Computed values

According to r2SCAN+rVV10, gallium-doped Al0.75Sc0.25N, hexagonal BN-like polymorph with planarity enforced, 8.33% cation-site doping (pinned to the wurtzite polymorph's (0001) surface mesh, biaxial in-plane strain of +3%, cation disorder from a single Al32Sc12Ga4N48 SQS) (remark: the same calculation in HSE06 missed its lab check) has a calculated band gap (counting any defect levels) of 2.16 eV.
According to r2SCAN+rVV10, (Lu, Ta) co-doped monoclinic HfO2 (P21/c) with 6.25% Lu and 6.25% Ta on the cation sites (unstressed, disorder represented by a single Hf28Lu2Ta2O64 quasirandom cell) (remark: not checked against measurements) has a calculated band gap (counting any defect levels) of 4.11 eV.
According to PBEsol, baddeleyite-type (P21/c) ZrO2 with Si substituting 6.25% of the cations and uncompensated vacancies on 3.12% of the O sites (unstressed, disorder represented by a single Zr30Si2O62 quasirandom cell) (remark: not checked against measurements) has a calculated band gap (counting any defect levels) of 1.06 eV.
At the HSE06 on r2SCAN+rVV10 geometries level, tetragonal (P42/nmc) Hf0.5Zr0.5O2 with Ga on 6.25% of the cation sites, Sc on 6.25% of the cation sites and compensating vacancies on 3.12% of the O sites (stress-free, one quasi-random Hf14Zr14Ga2Sc2O62 cell) (remark: not checked against measurements) shows a calculated band gap (counting any defect levels) of 5.64 eV.
At the HSE06 on r2SCAN+rVV10 geometries level, Y-doped polar orthorhombic Hf0.5Zr0.5O2 (Pca2₁) with Y on 6.25% of cation sites and charge-compensating vacancies on 1.56% of O sites (unstressed, disorder represented by a single Hf15Zr15Y2O63 quasirandom cell) (remark: not checked against measurements) shows a calculated band gap (counting any defect levels) of 4.90 eV.
At the HSE06 on r2SCAN+rVV10 geometries level, 2L GaSe in the parallel AbbA BccB structure (sites labeled bottom to top, uppercase for anions and lowercase for cations) (remark: not checked against measurements) shows a calculated band gap of 2.46 eV.
At the HSE06 on r2SCAN+rVV10 geometries level, antipolar orthorhombic (Pbca) Hf0.5Zr0.5O2 with Si on 6.25% of the cation sites (clamped to the polar phase's (001) plane at +3% biaxial strain, in its own lowest orientation, one quasi-random Hf15Zr15Si2O64 cell) (remark: not checked against measurements) shows a calculated band gap (counting any defect levels) of 5.23 eV.
According to DD-PBE0 on r2SCAN+rVV10 geometries, a (110) superlattice of rutile TiO2 and SiO2 (1 and 1 cation planes in turn, stress-free, space group Pmm2) (remark: not checked against measurements) has a calculated band gap of 3.07 eV.
At the HSE06 on r2SCAN+rVV10 geometries level, La-doped polar orthorhombic Hf0.5Zr0.5O2 (Pca2₁) with La on 6.25% of cation sites and charge-compensating vacancies on 1.56% of O sites (-1% biaxial strain relative to the polar phase's (111) plane, lowest-energy orientation for this phase, one Hf15Zr15La2O63 SQS cell) (remark: not checked against measurements) shows a calculated band gap (counting any defect levels) of 5.02 eV.
At the HSE06 level, wurtzite GaN with Mg on 6.25% of the cation sites and compensating vacancies on 2.08% of the N sites (stress-free, one quasi-random Ga45Mg3N47 cell) (remark: this method missed its lab check) shows a calculated band gap (counting any defect levels) of 2.06 eV.
At the HSE06 on r2SCAN+rVV10 geometries level, perovskite SrHfO3 with 2 Y for Sr and 1 Sr vacancy in 8 formula units (lowest arrangement found, stress-free, space group Pm) (remark: not checked against measurements) shows a calculated band gap of 5.93 eV.
At the DD-PBE0 on r2SCAN+rVV10 geometries level, perovskite-phase SrTiO3 with La occupying 1 of the Sr sites and Al occupying 1 of the Ti sites in 4 formula units (most stable configuration found, (110)-oriented film, 0% in-plane biaxial strain, P1 symmetry) (remark: not checked against measurements; for one orientation of the dopants; its symmetry isn't settled) shows a calculated band gap of 3.57 eV.
At the PBEsol level, layered hexagonal (held flat) ZnO with Mg on 16.7% of the cation sites (clamped to the wurtzite phase's (0001) plane at +1% biaxial strain, one quasi-random Zn40Mg8O48 cell) (remark: the same calculation in HSE06 missed its lab check) shows a calculated band gap (counting any defect levels) of 1.38 eV.
At the DD-PBE0 on r2SCAN+rVV10 geometries level, a (111)-oriented SrTiO3/CaZrO3 perovskite superlattice (3 and 1 cation planes in turn, stress-free, space group R3) (remark: not checked against measurements) shows a calculated band gap of 4.22 eV.
According to LDA, tetragonal (P42/nmc) Hf0.5Zr0.5O2 with B on 6.25% of the cation sites and compensating vacancies on 1.56% of the O sites (stress-free, one quasi-random Hf15Zr15B2O63 cell) (remark: not checked against measurements; the tetragonal cell is distorted, and is tetragonal only on average) has a calculated band gap (counting any defect levels) of 4.04 eV.
At the HSE06 on r2SCAN+rVV10 geometries level, Lu-doped polar orthorhombic ZrO2 (Pca2₁) with Lu on 6.25% of cation sites and charge-compensating vacancies on 1.56% of O sites (stress-free, single Zr30Lu2O63 special quasirandom structure, collective polarization reversal through the nonpolar tetragonal intermediate) shows a calculated band gap (at the transition state) of 5.25 eV.
According to HSE06 on r2SCAN+rVV10 geometries, wurtzite-type AlN with magnesium substituted on 16.7% and tantalum on 8.33% of the cation sites (biaxially strained (+2%) (0001) film, single Al36Mg8Ta4N48 SQS, coherent polarization reversal through the layered hexagonal phase) has a calculated band gap (at the transition state) of 1.58 eV.
At the r2SCAN+rVV10 level, r-TiO2 (rutile phase) (pseudomorphic (001) layer, equibiaxial strain +1%, crystal symmetry I212121) (remark: not checked against measurements; its symmetry isn't settled) shows a calculated band gap of 2.24 eV.
At the HSE06 on r2SCAN+rVV10 geometries level, GaN with dual cation substitution by Mg (8.33%) and Nb (4.17%) in the layered-hexagonal (h-BN-type) phase, layers held planar (unstressed, disorder represented by a single Ga42Mg4Nb2N48 quasirandom cell) (remark: this method missed its lab check) shows a calculated band gap (counting any defect levels) of 2.65 eV.
According to HSE06 on r2SCAN+rVV10 geometries, an anatase TiO2 supercell of 8 formula units with 2 Al and 2 Sb substituting for Ti (most stable ordering identified (C2/m), optimized at zero stress) (remark: not checked against measurements) has a calculated band gap of 3.81 eV.
According to PBEsol, perovskite SrTiO3 with 2 Al for Ti and 1 O vacancy in 4 formula units (lowest arrangement found, stress-free, space group P4/mmm) (remark: not checked against measurements) has a calculated band gap of 2.17 eV.
At the DD-PBE0 on r2SCAN+rVV10 geometries level, rutile TiO2 ((111) film strained 25% of the way to the lattice of RhO2, space group C2/m) (remark: not checked against measurements; its symmetry isn't settled) shows a calculated band gap of 3.01 eV.
According to LDA, rutile TiO2 with 1 Mg for Ti and 1 interstitial Mg in 16 formula units (lowest arrangement found, stress-free, space group Cm) (remark: not checked against measurements; the rutile cell can't hold a distortion that may lower it) has a calculated band gap of 2.05 eV.
According to LDA, antipolar orthorhombic (Pbca) Hf0.5Zr0.5O2 doped with 3.12 cat.% Mg, charge-compensated by oxygen vacancies on 1.56% of the O sites (unstressed, disorder represented by a single Zr16Hf15MgO63 quasirandom cell) (remark: not checked against measurements) has a calculated band gap (counting any defect levels) of 3.79 eV.